| formula | symmetry | system | functional | electronic density of states at the Fermi energy, N(EF) [states/(eV atom)] |
|---|---|---|---|---|
| Al3Sc | #221 | randomly distributed Mo_Sc substitutional defects, 48% of Sc sites, equivalent to 12.0 per 100 total lattice sites | r²SCAN on PBEsol geometries | 0.47 |